First-principles data

- Heusler Pd2ZrAl: G0W0 from r2SCAN excited-electron lifetime at 2 eV from one-shot GW 6.0 fs, electron λ_inel (2 eV, G₀W₀) 2.02 nm, electron λ_inel (5 eV, G₀W₀) 1.1 nm, hot-hole lifetime at 2 eV (G0W0) 5.0 fs, inelastic mean free path (IMFP) of 2 eV holes from G₀W₀ 2.9 nm
- scheelite HfGeO4: hybrid DFT (HSE06) lattice thermal conductivity along the most conductive direction at 300 K from the Boltzmann transport equation with HSE06 13.75 W m⁻¹ K⁻¹
- Sc7In3N2 [I4/mmm], temperature: 300: Boltzmann equation in the hybrid HSE06 average frequency-normalised phonon broadening at 300 K at the HSE06 level 0.7 %, relative coherence contribution to the lattice thermal conductivity at 300 K (BTE, HSE06) 1.52 %
- Bi3ScO6 (10-11) [#148]: r2SCAN+rVV10 surface energy γ 0.64 J/m2
- DyICl2 [#12], window: 120 400: HSE06+D3 Raman scattering efficiency of the strongest peak in the 120–400 cm⁻¹ range (HSE06) 113.0 10⁻⁹ per cm and steradian, HSE06 Raman efficiency summed over all non-longitudinal modes between 120 and 400 cm⁻¹ 237.5 10⁻⁹ per cm and steradian, HSE06 peak area of the strongest Raman mode in the 120–400 cm⁻¹ region, normalized to the area of the entire spectrum 29 %, frequency of the highest optical mode at Γ calculated with the HSE06 hybrid functional, neglecting LO–TO splitting 261 cm^-1
- Sm2NiCoO6 [#14], temperature: 300: Boltzmann equation in PET-OMat, on a structure that the potential relaxed and DFT didn't (remark: without scattering by spins) BTE-calculated LTC along the b axis at 300 K using a machine-learning force field (MLFF) 4.32 W m⁻¹ K⁻¹, c-axis lattice thermal conductivity at 300 K from the Boltzmann transport equation with a machine-learned potential 5.37 W m⁻¹ K⁻¹
- Sc6Se5S [#12]: DFT (r2SCAN) D_calc 4.80 g/cc, formation energy with respect to competing phases 14 meV/atom, E_coh per atom 5.20 eV atom⁻¹, density of states at the Fermi energy 0.12 per eV per atom
- TaRuSb [F-43m], gap: HSE06, wavelength: 365, period: 100, width: 30, height: 100: r2SCAN with the gap of HSE06, with independent particles 365 nm refractive index (RI) of the film 4.31, optical constant k of the film at 365 nm 2.78